Calculated properties

Within r2SCAN+DMFT at 600 K with a fixed double counting, NiPd9Sn2 in P-3m1 (double counting: fixed, bands: r2scan, kelvin: 600) is found to have a magnetic ions' share of the states at the poorer edge of the gap by DMFT, taken as 0 if there is no gap or a wide band sets it of 0.00 %. Within LDA, Ti4VN4 in I4/m (compare: mixture) is found to have a volume in LDA of 9.75 Å³ per atom, a formation energy in LDA of -1.916 eV per atom and a largest moment on an atom in LDA of 0.00 μB. Within r2SCAN+rVV10, SnVO3F in Pca21 (remark: the magnetic order is undecided) is found to have a magnetic moment of 0.33 μB/atom. Within r2SCAN, SbF3 in Ama2 is found to have a magnetic moment of 0.00 μB/atom. FeMoO4 in I41md was studied in r2SCAN+U, where its gain of a non-collinear order over the lowest collinear one equals 3.3 meV per magnetic atom, its gain of a non-collinear order with the crystal held equals 4.0 meV per magnetic atom, its gain of a non-coplanar order over the lowest flat or collinear one equals 0.0 meV per magnetic atom, its gain of the lowest order found, collinear or not, over the try's own equals 5.7 meV per magnetic atom, its angle between the nearest spins that lie on no one line equals 48 ° and its net moment per magnetic atom with spins free to turn equals 0.00 μB. Ge3Sb4 in P-43m was studied in r2SCAN+D4, where its shear modulus equals 22 GPa and its Young's modulus equals 56 GPa. Within r2SCAN+rVV10, MnSnS2 in Pnma is found to have a magnetic moment of 0.00 μB/atom. Cd3SnP2S2 in P4/mmm was studied in r2SCAN+rVV10, where its formation energy equals -0.26 eV/atom.